Calculated properties

According to r2SCAN meta-GGA, Sn16Be15OsAs32 (P-4) has a magnetic moment of 0.00 μ_B/atom. According to the study of doping limits (r2SCAN+rVV10, against HSE06's band edges), Au2Se3O10 (Cmc21) has an upper limit of the Fermi level under n-type doping, measured down from the CBM of -1.00 eV, a p-type doping limit above the VBM of 0.58 eV and a minimum of the electron and hole doping limits of -1.00 eV. According to r2SCAN meta-GGA, the (10-12) Sr3SbBO3 surface (P63/mmc) has a surface energy γ of 0.87 J/m2. At the HSE06 hybrid DFT level, Nb2F5 (Im-3m) shows a calculated min. direct gap of 1.88 eV.